Within DFT (PBEsol), K₂CaCdSb₂ (space group P4̄m2) (+2.4% uniaxial strain along [100]) is found to have a strain-induced change in total energy of 2.477 meV per atom and a uniaxial stress (tension positive) of 0.977 GPa.